{"formula": "Au₂CuSbSe₄", "sg": "I4̄2m", "xc": "DFT-r2SCAN", "density [g/cm³]": 7.295, "mean distance to the nearest neighbour [Å]": 2.476, "lattice constant a [Å]": 5.821, "lattice constant c [Å]": 12.03, "mean distance from Au to its 4 nearest neighbours [Å]": 2.577}
{"formula": "RbK₃Cu₄O₄", "sg": "Imm2", "xc": "DFT-r2SCAN", "mean electron effective mass [electron masses]": 1.07}
{"formula": "NaBe₄As₃", "sg": "P4/mmm", "xc": "DFT-PBEsol", "formation energy [eV per atom]": -0.2}
{"formula": "BaCaAg₂As₂", "sg": "P3̄m1", "case": "(112̄0) biaxial strain, ε = -1%", "xc": "DFT-r2SCAN", "volume [Å³ per atom]": 25}
{"formula": "MgCdSe2", "sg": "P-4m2", "case": "+1.5% biaxial strain in the (100) plane, other dimensions held", "xc": "DFT-PBEsol", "energy relative to the unstrained cell [meV/atom]": 4.106, "mean in-plane stress, positive in tension [GPa]": 1.570}
{"formula": "GaAgTe4", "sg": "P2/m", "case": "at 1 GPa", "xc": "DFT-HSE06", "lowest optical phonon at the zone centre (negative if imaginary) [cm⁻¹]": 46.05}
{"formula": "Ta₆AlGe", "sg": "Pm3̄", "xc": "DFT-r2SCAN", "lattice constant a [Å]": 5.163, "density [g/cm³]": 14.30, "mean distance to the nearest neighbour [Å]": 2.649}
{"formula": "ScGaAu₂O₆", "sg": "P2/m", "xc": "SCAN+rVV10", "hole mass (harmonic mean over directions) [m_e]": 2.661, "energy of mixing from ScAuO3 and GaAuO3 in the Cmmm structure [meV/atom]": 14.69}
{"formula": "BaSi₂", "sg": "P6/mmm", "case": "uniaxial [112̄0] strain of -0.5%", "xc": "DFT-PBEsol", "lowest optical phonon at the zone centre (negative if imaginary) [cm⁻¹]": -81.96}
{"formula": "AcGaF₆", "sg": "R3̄m", "case": "P = 8 GPa", "xc": "optB86b-vdW", "volume [Å³ per atom]": 12}
{"formula": "Ti₄InO₂S", "sg": "P6̄m2", "case": "constrained to the Ti₄InN₂S lattice", "xc": "DFT-PBEsol", "density of states within about 0.2 eV of the Fermi level [states/eV per atom]": 0.665}
{"formula": "rutile-type IrO₂", "case": "-3.6% biaxial strain in (110), no Poisson relaxation", "xc": "rev-vdW-DF2", "density of states within about 0.2 eV of the Fermi level [states/eV per atom]": 0.434}
{"formula": "TaPt₂", "sg": "Cmcm", "case": "+3% shear deformation between [001] and [100]", "xc": "DFT-HSE06", "lowest optical phonon at the zone centre (negative if imaginary) [cm⁻¹]": 49.08}
{"formula": "NaAgBr₂", "sg": "R3̄m", "xc": "DFT-r2SCAN", "formation energy [eV per atom]": -1.2}
{"formula": "RbMgInBr6", "sg": "P312", "xc": "DFT-PBEsol", "shear modulus (Hill average) [GPa]": 6.06, "Young's modulus (Hill average) [GPa]": 15.94, "elastic constant C11 [GPa]": 30.59, "elastic constant C12 [GPa]": 13.60, "elastic constant C13 [GPa]": 9.85}
{"formula": "Hf₃CN₂", "sg": "P6̄2m", "case": "constrained to the Nb₃CN₂ lattice", "xc": "HISS", "calculated band gap [eV]": 0.0}
{"formula": "MgPb3SeSTe2", "sg": "Pm", "xc": "HSEsol", "calculated smallest direct gap [eV]": 1.535}
{"formula": "MgTiIrGa", "sg": "F4̄3m", "case": "constrained to the MgTiIrAl lattice", "xc": "DFT-r2SCAN", "mean distance to the nearest neighbour [Å]": 2.691, "mean distance from the Ga site to its 8 nearest neighbours [Å]": 2.691}
{"formula": "MgAu2Al", "sg": "P4/mmm", "xc": "DFT-r2SCAN", "formation energy [eV per atom]": -0.5}
{"formula": "HfMoSe₂Te₂", "sg": "P3̄m1", "xc": "rVV10", "volume [Å³ per atom]": 26}
{"formula": "Ba₂LaTaO₆", "sg": "C2/m", "xc": "MGGAC", "calculated smallest direct gap [eV]": 4.377}
{"formula": "Ga₃Al₄P₆As", "sg": "R3m", "xc": "DFT-PBEsol", "bulk modulus [GPa]": 84}
{"formula": "Al2AsSb", "sg": "Pmn21", "xc": "DFT-PBEsol", "formation energy [eV per atom]": -0.2}
{"formula": "ordered Zr₂Si₀.₅Sn₀.₅", "sg": "I422", "xc": "PET-OMat-S (machine-learned potential)", "volume [Å³ per atom]": 21}
{"formula": "Ta6IrPd", "sg": "I4/mmm", "xc": "DFT-r2SCAN", "formation energy [eV per atom]": -0.3}
{"formula": "NbVMo2", "sg": "Fm-3m", "xc": "PET-OMAD-S (machine-learned potential)", "volume [Å³ per atom]": 15}
{"formula": "vacancy-ordered double perovskite Rb₂PtCl₆", "sg": "Fm3̄m", "xc": "SOGGA11", "calculated band gap [eV]": 2.0}
{"formula": "V₂MoO₈", "sg": "Cmm2", "case": "uniaxial [010] strain of -1.5%", "xc": "HSE12", "calculated smallest direct gap [eV]": 3.125}
{"formula": "ZrTiN2O", "sg": "C2/m", "xc": "MACE-MPA-0 (machine-learned potential)", "bulk modulus [GPa]": 164}
{"formula": "MgRu₂ZnGa₂", "sg": "P3̄m1", "xc": "DFT (LDA)", "density of states within about 0.2 eV of the Fermi level [states/eV per atom]": 0.445}
{"formula": "Sb₃Se₂", "sg": "R3̄m", "xc": "DFT-r2SCAN", "lowest optical phonon at the zone centre (negative if imaginary) [cm⁻¹]": 29.90}
{"formula": "MgYZn₂Pb", "sg": "I4̄m2", "xc": "vdW-DF-C09", "remark": "without LO-TO splitting", "highest zone-center phonon frequency [cm⁻¹]": 295}